Computed values

Formula & Space group & Functional & Remark & Result \\
\hline
BaLaAlSe4 & P2_1/m & r²SCAN+rVV10 & elastically unstable & elastic stiffness constant C46 -5.4 GPa \\
LaBO3 (lanthanum orthoborate) & Cmcm & r2SCAN & - & elastic stiffness constant C11 236 GPa; elastic stiffness constant C12 75.6 GPa; elastic stiffness constant C13 109 GPa; elastic stiffness constant C22 233 GPa; elastic stiffness constant C23 110 GPa; elastic stiffness constant C33 293 GPa \\
Co4Ir5 & Immm & r2SCAN & - & elastic stiffness constant C44 181 GPa; elastic stiffness constant C55 206 GPa; elastic stiffness constant C66 105 GPa \\
Sr2MgPd4Si3 & P-4m2 & r2SCAN & - & elastic stiffness constant C11 135 GPa; elastic stiffness constant C12 66.4 GPa; elastic stiffness constant C13 83.3 GPa; elastic stiffness constant C33 120 GPa; elastic stiffness constant C44 44.3 GPa; elastic stiffness constant C66 24.4 GPa \\
La6IrO12 & R-3 & r2SCAN & - & elastic stiffness constant C11 199 GPa; elastic stiffness constant C12 104 GPa; elastic stiffness constant C13 88.8 GPa; elastic stiffness constant C33 207 GPa; elastic stiffness constant C44 53.0 GPa; elastic stiffness constant C14 0.9 GPa \\
Ba2As6O11 & P1 & r2SCAN & - & elastic stiffness constant C11 104 GPa; elastic stiffness constant C12 29.2 GPa; elastic stiffness constant C13 23.8 GPa; elastic stiffness constant C22 52.8 GPa; elastic stiffness constant C23 13.7 GPa; elastic stiffness constant C33 41.0 GPa \\
Ag3SiTe4 & I-42m & r²SCAN+rVV10 & - & elastic stiffness constant C11 55.2 GPa; elastic stiffness constant C12 47.0 GPa; elastic stiffness constant C13 46.6 GPa; elastic stiffness constant C33 59.0 GPa; elastic stiffness constant C44 13.5 GPa; elastic stiffness constant C66 14.3 GPa \\
Ba4S3 & R-3m & r²SCAN+rVV10 & - & elastic stiffness constant C11 51.5 GPa; elastic stiffness constant C12 21.6 GPa; elastic stiffness constant C13 18.8 GPa; elastic stiffness constant C33 51.3 GPa; elastic stiffness constant C44 6.2 GPa; elastic stiffness constant C14 1.8 GPa \\
CaSnN2 & Pna2_1 & r2SCAN & - & elastic stiffness constant C44 61.3 GPa; elastic stiffness constant C55 39.5 GPa; elastic stiffness constant C66 54.9 GPa \\
TaV2Ga & P4/mmm & r2SCAN & - & elastic stiffness constant C11 272 GPa; elastic stiffness constant C12 44.0 GPa; elastic stiffness constant C13 113 GPa; elastic stiffness constant C33 205 GPa; elastic stiffness constant C44 126 GPa; elastic stiffness constant C66 64.8 GPa \\
LiBC4O8 & Pnma & r2SCAN & - & elastic stiffness constant C11 32.8 GPa; elastic stiffness constant C12 3.6 GPa; elastic stiffness constant C13 14.9 GPa; elastic stiffness constant C22 62.6 GPa; elastic stiffness constant C23 6.2 GPa; elastic stiffness constant C33 29.5 GPa \\
Sc6AgTe2 & P-62m & r2SCAN & - & elastic stiffness constant C11 133 GPa; elastic stiffness constant C12 59.0 GPa; elastic stiffness constant C13 47.3 GPa; elastic stiffness constant C33 108 GPa; elastic stiffness constant C44 53.6 GPa \\